With BEEF-vdW, we obtain for TaNb3Co8Ga4 (space group Pm-3m) a calculated band gap of 0.00 eV.
With LDA, we obtain for the (100) face of monoclinic Cu2Ru3O8 (space group #12) (14.1 Å thin film) a calculated band gap of 0.00 eV.
With r²SCAN+SOC, we obtain for the (11-20) surface of Ti2TaNbC3 (space group R3m) (7.7 Å film) a calculated band gap of 0.00 eV.
Calculations on monoclinic CdSn5TeS5 (space group #8) with HSE06 yield a calculated band gap of 1.06 eV.
Calculations on monoclinic Ga3Al3SbP2As3 (space group #8) with PBEsol yield a calculated band gap of 1.01 eV.
With GW (G₀W₀@PBE), we obtain for monoclinic In2Al2Te5S (space group #8) a calculated band gap of 1.05 eV.
Calculations on the (110) face of tetragonal Ti3Cu2 (space group #139) (6.5 Å thin film) with HSE06 yield a calculated band gap of 0.00 eV.
With PBEsol+DMFT, we obtain for the (110) surface of MgMnAu2 (space group Fm-3m) (4.5 Å film) a calculated band gap of 0.00 eV.
Calculations on orthorhombic La3FeC3 (space group #63) with HSE03 yield a calculated band gap of 0.00 eV.
Calculations on the (101) face of tetragonal PdAuIn4 (space group #123) (14.9 Å thin film) with HISS yield a calculated band gap of 0.00 eV.
Experiment gives SnTe (Fm-3m) a band gap of 0.18 eV. Calculations on NaCl-type SnTe with HSE06 yield a calculated band gap of 0.41 eV.
Calculations on the (110) face of tetragonal CsIF (space group #139) (6.2 Å thin film) with r²SCAN yield a calculated band gap of 2.60 eV.
Experimentally, GeTe2 (phase not stated) has an optical gap of 0.84 eV (film, annealed at 80 °C, partly crystallised, Tauc plot). With LC-ωPBE, we obtain for tetragonal GeTe2 (space group #92) a calculated band gap of 5.46 eV.
Calculations on the (110) surface of RuFeIr4 (space group Pmmm) (6.5 Å film) with HSE06 yield a calculated band gap of 0.00 eV.
With PBEsol, we obtain for the (001) face of monoclinic Sr5Ca2 (space group #12) (9.1 Å thin film) a calculated band gap of 0.00 eV.
Calculations on CsAg2Cl3 (space group Cmcm) with r²SCAN yield a calculated band gap of 2.81 eV.
Calculations on the (110) face of tetragonal CuSnSb2 (space group #122) (10.9 Å thin film) with r²SCAN+SOC yield a calculated band gap of 0.00 eV.
With HSE06, we obtain for monoclinic Sn2Ge3STe4 (space group #8) a calculated band gap of 0.80 eV.
Calculations on the (001) face of monoclinic Au2Pd3Sn2 (space group #12) (19.6 Å thin film) with PBEsol yield a calculated band gap of 0.00 eV.
With PBEsol, we obtain for hexagonal Ti3In3Al2 (space group #189) a calculated band gap of 0.00 eV.
Calculations on tetragonal Rb2PdH4 (space group #136) with HSE06 yield a calculated band gap of 4.33 eV.
Calculations on tetragonal Sc4ZrAg (space group #123) with r²SCAN yield a calculated band gap of 0.00 eV.
With r²SCAN+D4, we obtain for the (100) face of anti-K2NiF4-type K4OBr2 (12.8 Å thin film) a calculated band gap of 1.29 eV.
Calculations on the (100) face of tetragonal ScGeTe (space group #129) (13.4 Å thin film) with HSE06 yield a calculated band gap of 0.00 eV.
Calculations on the (001) face of monoclinic AgGaOS (space group #14) (8.7 Å thin film) with HISS yield a calculated band gap of 3.37 eV.
With HSE06, we obtain for the (001) surface of Ti2Te3 (space group C2/m) (17.3 Å film) a calculated band gap of 0.44 eV.
Calculations on triclinic ordered Sn0.25Ge0.625Si0.125 (space group #1) with PBEsol yield a calculated band gap of 0.00 eV.
Calculations on monoclinic ScSbSe3 (space group #11) with r²SCAN+D3(BJ) yield a calculated band gap of 0.80 eV.
Calculations on the (100) face of tetragonal Pt2Au (space group #139) (7.0 Å thin film) with r²SCAN yield a calculated band gap of 0.00 eV.
With HSE06, we obtain for BaZnAl3 (space group I-4m2) a calculated band gap of 0.00 eV.
With HSEsol, we obtain for orthorhombic ZnAlNO (space group #29) a calculated band gap of 3.56 eV.
Calculations on the (100) face of orthorhombic CsCuSe (space group #63) (8.2 Å thin film) with HISS+SOC yield a calculated band gap of 1.55 eV.